DFT results

[r2SCAN+rVV10] Ni2CuSn (Pmmm): density of states within about 0.4 eV of the Fermi level = 0.542 states/eV per atom
[r2SCAN+SOC] Ti2NAs (P63/mmc, hexagonal), neutral titanium vacancy (V_Ti), 32-atom cell: density of states within about 0.4 eV of the Fermi level = 0.436 states/eV per atom
[AM05] Co2ZrSi2 (I4/mmm, tetragonal), gallium at the zirconium position (Ga_Zr), 1 in 5: density of states within about 0.4 eV of the Fermi level = 0.598 states/eV per atom
[HSE06] Sr3CaAl8 (Cm, monoclinic), lanthanum at the strontium position (La_Sr) (next to 12 Al, 1 Ca and 3 Sr), 1 in 9: density of states within about 0.4 eV of the Fermi level = 0.428 states/eV per atom